Formula, Case, Method, Remark, per-atom energy with the bulk metal as zero [eV], Mean adsorption energy per atom relative to free atoms (positive = exothermic) [eV]
"a 3-atom Cu cluster on Si(100)-(2×1), with one H on each dimer atom", "lowest form found, unreacted with the surface", rev-vdW-DF2, the same calculation in r2SCAN+rVV10 missed its lab check; rests on an intact structure that is metastable against reacting with the surface; the flat form isn't level, 1.37, 2.23